When Sr2ZnCd3Sn2Si2 (C2) is calculated with r2SCAN meta-GGA, the lowest zone-center optical phonon frequency (negative if imaginary) is -56.43 cm-1. We ran SevenNet-l3i5 (machine-learned potential) on AlB3Sb3As (Pm) and found that its lowest zone-center optical phonon frequency (negative if imaginary) is 64.33 cm-1.